Computed values

[HSE06] Ca2TiO4 in Pnma, orthorhombic: electronic part of the relative permittivity (εel) = 3.10, refraction index = 1.76, optical anisotropy Δn = 0.074, reflectance R (hν < Eg) = 0.076, clamped-ion polarisability = 10.2 Å³ per formula unit
[r²SCAN] TiGeO4 in I-4m2, tetragonal (remark: signs depend on the cell's orientation): piezoelectric stress coefficient e15 = -0.15 C/m², piezoelectric stress coefficient e31 = -0.68 C/m²
[HSE06 + SOC] Y2Se2S in Cmcm, orthorhombic, conduction electrons: Seebeck coefficient (1e+18 cm⁻³ doping, 300 K) = -420 uV/K, Seebeck coefficient (1e+19 cm⁻³ doping, 300 K) = -228 uV/K, Seebeck coefficient (1e+20 cm⁻³ doping, 300 K) = -76 uV/K
[r²SCAN] Ba3SrCa2W2O12 in P1: static relative permittivity = 25.3